{"formula": "Co4NiCu5", "sg": "Cm", "case": "+2.4% biaxial strain in the (100) plane", "xc": "PBEsol", "average DOS within approximately ±0.2 eV of the Fermi level [states/eV per atom]": 1.031, "spin polarization near E_F [%]": -62.22, "largest single-site spin moment (m_max) [μ_B]": 1.621, "strain energy per atom [meV atom⁻¹]": 11.31, "average in-plane stress (tensile positive) [GPa]": 6.746}
{"formula": "ZrSn3Se8", "sg": "P-3m1", "xc": "r2SCAN+D3(BJ)", "harmonic average of the effective mass of holes over crystal directions [mₑ]": 0.355}
{"formula": "Cr3Pt13", "sg": "Amm2", "xc": "HSE06", "remark": "not the ground state", "computed E_gap [eV]": 0.00}
{"formula": "C24H15F6O8PSe8", "sg": "P-1", "xc": "HSE06+D3(BJ)", "computed min. direct gap [eV]": 0.178}
{"formula": "MnFe2Pb3", "sg": "Cmmm", "xc": "PET-OMat-S (machine-learned potential)", "enthalpy of formation [eV atom⁻¹]": 0.32}
{"formula": "W4CuAgGa2", "sg": "Pm", "case": "(001) biaxial strain, ε = -1.5%", "xc": "SevenNet-0 (machine-learned potential)", "remark": "doubtful: it relaxed to a cell whose proportions differ from the given one's by over 8%", "strain energy per atom [meV atom⁻¹]": 5.921, "average in-plane stress (tensile positive) [GPa]": -4.180}
{"formula": "La4Y2Ge3Se3", "sg": "Cm", "xc": "r2SCAN+D3(BJ)+SOC", "remark": "doubtful: it includes the strain energy of another functional's geometry", "energy relative to the C2/m ordering [meV atom⁻¹]": -4.009}
{"formula": "LaAg2Sn2", "sg": "I4/mmm", "xc": "SG4", "computed E_gap [eV]": 0.00}
{"formula": "CuInSnSe4", "sg": "Imma", "xc": "r²SCAN", "energy at which optical absorption first reaches 10 per micrometre [eV]": 1.446, "R(589 nm) [%]": 30.10, "refractive index n (λ = 589 nm)": 3.293, "optical extinction coefficient at a wavelength of 589 nm": 0.644, "refractive index n (λ = 193 nm)": 1.685, "optical extinction coefficient at a wavelength of 193 nm": 2.178}
{"formula": "Ba2Y2O5", "sg": "P4/mmm", "xc": "LDA", "computed E_gap [eV]": 2.07}
{"formula": "SnSi3", "sg": "P3m1", "xc": "GFN1-xTB (tight binding)", "volume [A^3/atom]": 24.2}
{"formula": "URuB4", "sg": "Cmmm", "xc": "r²SCAN", "average DOS within approximately ±0.4 eV of the Fermi level [states/eV per atom]": 0.830}
{"formula": "C16H22Br6F2Sb2Sn", "sg": "P-1", "xc": "HSE06+D3(BJ)", "enthalpy of formation [eV atom⁻¹]": -0.24}
{"formula": "RuC", "sg": "Immm", "case": "at the lattice parameters of RuB", "xc": "r2SCAN+SOC", "average DOS within approximately ±0.2 eV of the Fermi level [states/eV per atom]": 0.793, "mean Fermi speed [10⁵ m/s]": 3.453}
{"formula": "LiCd2AlTe4", "sg": "I-42m", "xc": "HSE06", "conduction-band effective mass [mₑ]": 0.16}
{"formula": "LaNiGa3", "sg": "I4mm", "case": "-0.75% uniaxial deformation along [001]", "xc": "PBEsol+DMFT", "computed E_gap [eV]": 0.00}
{"formula": "Sr6IrO", "sg": "P-31m", "case": "+1.6% [0001] uniaxial strain, lateral dimensions fixed", "xc": "r²SCAN", "average DOS within approximately ±0.2 eV of the Fermi level [states/eV per atom]": 0.634, "strain energy per atom [meV atom⁻¹]": 2.033, "uniaxial stress σ (positive in tension) [GPa]": 0.969}
{"formula": "AgFeO2", "sg": "P6_3/mmc", "case": "↑↑↓↓ spin order", "xc": "r2SCAN-L", "largest single-site spin moment (m_max) [μ_B]": 0.991, "energy relative to the FM-initialized state [meV per Fe atom]": 4.127}
{"formula": "InAl7N2P6", "sg": "Pmm2", "case": "-1.2% uniaxial deformation along [010]", "xc": "PBEsol", "strain energy per atom [meV atom⁻¹]": 1.128, "uniaxial stress σ (positive in tension) [GPa]": -1.650}
{"formula": "SrPb2Te2Se", "sg": "Immm", "xc": "r²SCAN", "polycrystalline shear wave velocity [km/s]": 1.847, "Debye temperature Θ_D from the average sound velocity [K]": 189.0}
{"formula": "NbTa2Fe3", "sg": "P4/mmm", "xc": "LDA", "enthalpy of formation [eV atom⁻¹]": -0.17}
{"formula": "MnPt5Ga4", "sg": "P4/mmm", "xc": "HSE06", "average DOS within approximately ±0.2 eV of the Fermi level [states/eV per atom]": 0.245, "spin polarization near E_F [%]": 5.67, "largest single-site spin moment (m_max) [μ_B]": 4.372}
{"formula": "ScRh4In3", "sg": "R-3m", "case": "[1-100]–[0001] shear strain: +2.25%", "xc": "HSEsol", "computed E_gap [eV]": 0.00}
{"formula": "Ba3SrZn3Br14", "sg": "P31m", "xc": "HSE06", "computed min. direct gap [eV]": 4.173}